First-principles data

compound	symmetry	method	E_f [eV atom⁻¹]
V3Fe12Al	P-6m2, no. 187	PBE	-0.04